[DFT-r2SCAN] strontium perrhenate [P4/nnc]: ΔH_f = -2.20 eV atom⁻¹
[r2SCAN+rVV10] α-quartz beryllium fluoride [P3₁21]: ΔH_f = -3.52 eV atom⁻¹; vs experiment: formation enthalpy = -1026.8 kJ/mol (quartz type, 298 K)
[DFT-r2SCAN] perovskite-type BRh₃Y: ΔH_f = -0.83 eV atom⁻¹
[DFT-r2SCAN] SeTaW [P4/nmm]: ΔH_f = -0.33 eV atom⁻¹
[DFT-r2SCAN] MgCu2-type BaPd₂: ΔH_f = -0.65 eV atom⁻¹
[r2SCAN+rVV10] CuH₄MoNS₄ [I4̄]: ΔH_f = -0.49 eV atom⁻¹
[DFT-r2SCAN] H₂Nb₂P [P3̄m1]: ΔH_f = -0.41 eV atom⁻¹
[DFT-r2SCAN] Ba₅BiIn₃Tl₂ [P6̄m2]: ΔH_f = -0.68 eV atom⁻¹
[r2SCAN+rVV10] Th2GeN2Se2 [R-3m]: ΔH_f = -1.62 eV atom⁻¹
[r2SCAN+rVV10] A15 SbTa₃: ΔH_f = -0.19 eV atom⁻¹
[DFT-r2SCAN] LiNi₆Si₄ [P6̄m2]: ΔH_f = -0.49 eV atom⁻¹
[DFT-PBEsol] Ca₄IrN₃ [P2₁/m]: ΔH_f = -0.79 eV atom⁻¹
[DFT-r2SCAN] LiN [Immm]: ΔH_f = -0.34 eV atom⁻¹
[rev-vdW-DF2] ordered TlI₀.₅Br₀.₅ [Fm3̄m]: ΔH_f = -0.73 eV atom⁻¹
[DFT-r2SCAN] O₅Sr₃ [C2/m]: ΔH_f = -2.29 eV atom⁻¹
[rev-vdW-DF2] germanium(II) chloride [P4₁22]: ΔH_f = -0.92 eV atom⁻¹
[r2SCAN+rVV10] Ga3Sb2As [Cmc21]: ΔH_f = -0.26 eV atom⁻¹
[r2SCAN+U] CaNiO₂ [R3̄m]: ΔH_f = -2.21 eV atom⁻¹
[r2SCAN+rVV10] BeI₄KNa [Pnma]: ΔH_f = -1.17 eV atom⁻¹
[DFT-r2SCAN] Cl₄SrTl₂ [I4/mmm]: ΔH_f = -1.87 eV atom⁻¹
[optB86b-vdW] Pt₂Sc₂SnTe [P4̄m2]: ΔH_f = -1.09 eV atom⁻¹
[DFT (LDA)] HTe₂Y₂ [P6̄m2]: ΔH_f = -1.36 eV atom⁻¹
[DFT-r2SCAN] Bi₅Hg₂Li₃Na₂ [I4mm]: ΔH_f = -0.32 eV atom⁻¹
[DFT-r2SCAN] Dy2Ga2As [P63/mmc]: ΔH_f = -1.16 eV atom⁻¹
[DFT-r2SCAN] Li2MgTl [F-43m]: ΔH_f = -0.25 eV atom⁻¹
[DFT-r2SCAN] BaNiP [P6₃/mmc]: ΔH_f = -0.86 eV atom⁻¹
[DFT-r2SCAN] GeO₄Ti [I4̄m2]: ΔH_f = -2.48 eV atom⁻¹
[r2SCAN+rVV10] InNdS₂ [Fd3̄m]: ΔH_f = -1.54 eV atom⁻¹
[DFT-r2SCAN] BiGa(BO3)2 [C2]: ΔH_f = -2.15 eV atom⁻¹
[DFT-HSE06] LiCaFeAs2 [P21/c]: ΔH_f = -0.80 eV atom⁻¹
[DFT-r2SCAN] CdH₆IrNa [F4̄3m]: ΔH_f = -0.27 eV atom⁻¹
[rev-vdW-DF2] lead metagermanate [R3̄]: ΔH_f = -1.58 eV atom⁻¹